First-principles data

At the DFT-PBEsol level, the Sc2RuZn4 (100) surface [P4/nmm] (thickness t = 13.4 Å) shows an electronic DOS in a window of about ±0.2 eV centered on the Fermi energy of 0.332 states/eV per atom.

According to r2SCAN+rVV10, I at the Br position (4-fold site) in CsLi2Br3 [P-4m2] (1 out of 24) has an energy of substitution of 0.67 eV.

According to DFT-PBEsol, the Ba2CdZnO2S2 (11-20) surface [P3m1] (thickness t = 10.2 Å) has a calculated band gap E_g of 2.25 eV.

According to TASK, the chalcopyrite CuBSe2 (110) surface [I-42d] (thickness t = 5.6 Å) has an electron affinity of 3.84 eV.

According to hybrid DFT (HSE06), K at the Ba position in Ba2CePtO6 [Fm-3m] (1 out of 6) (remark: doubtful: it includes the strain energy of another functional's geometry) has an energy of substitution of 4.61 eV.

At the DFT (LDA) level, InGaAs2 [Cmmm] shows a calculated band gap E_g of 0.00 eV. Measurements on Ga0.5In0.5As (alloy) find a band gap of 0.8 eV (polycrystal, 100 K, direct, n = 5e16 to 2.5e18 cm-3, photoconductivity).

According to DFT (r2SCAN), Hg at the Ga position (next to 2 Al and 3 Ga) in LaGa6Al [P4/mmm] (1 out of 24) has an energy of substitution of 0.30 eV.

At the hybrid DFT (HSE06) level, Al substituting for Cd (site 1 of 5) in Cd5ZnSe6 [P1] (1 in 10) (remark: doubtful: it includes the strain energy of another functional's geometry) shows an energy of substitution of 0.74 eV.

At the hybrid DFT (HSE06) level, Al substituting for Sn (4-fold site) in SnS [Amm2] (4.17% Al) shows an electronic DOS in a window of about ±0.4 eV centered on the Fermi energy of 0.101 states/eV per atom.

At the DFT (r2SCAN) level, a neutral Sb-site vacancy (10-fold site) in RbK3Au2Sb2 [Pm] (32-atom supercell) (remark: doubtful: the moment doesn't fit the electron count, so bands are partly filled on this k-mesh) shows a net spin magnetization integrated over the cell of 0.750 Bohr magnetons and a largest on-site spin moment of 0.029 Bohr magnetons.

At the r2SCAN+SOC level, La8Ga2Si [P-1] shows an electronic DOS in a window of about ±0.4 eV centered on the Fermi energy of 0.991 states/eV per atom.

According to DFT (r2SCAN), Mn at the Mo position in NbMoCN [P-6m2] (1 out of 8) has an energy of substitution of 1.26 eV.

At the DFT-PBEsol level, Ge at the Ga position in Ba2InGaO5 [Ima2] (1 out of 4) shows a lattice constant a of 15.74 angstrom, a unit-cell parameter b of 6.136 angstrom, a c-axis length of 5.912 angstrom, an average of the 4 shortest interatomic distances from the doping site of 1.785 angstrom and a change in average atomic volume of 2.190 %.

At the vdW-DF-cx level, a (11-20) thin film of NiSnBi (thickness: approx. 8 Å, indexing: ordered cell, substitution: Pb for outermost Sn) (remark: doubtful) shows an electronic DOS in a window of about ±0.2 eV centered on the Fermi energy of 0.536 states/eV per atom.

At the optB86b-vdW level, the (001) surface of Ba2Ca3Ag2 [C2/m] (8.8 Å film) (remark: doubtful: it includes the strain energy of another functional's geometry) shows a surface energy σ of 0.55 J/m^2.

According to DFT (r2SCAN), a neutral Ti-site vacancy in Ti4NbN4 [I4/m] (36-atom host supercell, chemical potentials taken from the elemental phases) has a ΔE_f of 3.74 eV.

According to TM, a free-standing 2D crystal of nickel phosphorus triselenide (NiPSe3) [R-3] (1-layer-thick film) (remark: not the ground state) has a valence band maximum below the vacuum level of 4.99 eV.

At the hybrid DFT (HSE06) level, Pb at the In position (6-fold site) in In3S4 [I41/amd] (1 out of 12) shows an electronic DOS in a window of about ±0.4 eV centered on the Fermi energy of 0.220 states/eV per atom.

According to hybrid DFT (HSE06), a neutral Li vacancy (12-fold site) in Li3PrSb2 [P-3m1] (36-atom cell, from the pure elements) (remark: doubtful: it includes the strain energy of another functional's geometry) has a ΔE_f of 1.61 eV.

According to HISS, the (11-20) surface of CuCoS2 [R-3m] (14.9 Å film) has a calculated band gap E_g of 1.70 eV.

At the hybrid DFT (HSE06) level, the MnAu4Ag (101) surface [P4/mmm] (thickness t = 12.5 Å) (remark: not the ground state) shows a calculated band gap E_g of 0.00 eV.

According to HSE06+D3(BJ), As at the Sb position (next to 3 Se and 3 Te) in Sb2Se2Te [R3m] (1 out of 14) has a calculated widest DOS gap near the Fermi level E_F of 0.528 eV and a calculated occupied-unoccupied gap of 0.528 eV.

At the DFT-PBEsol level, a neutral S-on-Mg antisite in Mg2CrCo3S8 [R-3m] (28-atom cell) (remark: not the ground state; doubtful: the moment doesn't fit the electron count, so bands are partly filled on this k-mesh) shows a net spin magnetization integrated over the cell of 6.159 Bohr magnetons and a largest on-site spin moment of 2.620 Bohr magnetons.

According to sX-LDA, Mo substituting for Zr in ZrB2 [P-3m1] (1 in 18) has an electronic DOS in a window of about ±0.4 eV centered on the Fermi energy of 0.135 states/eV per atom.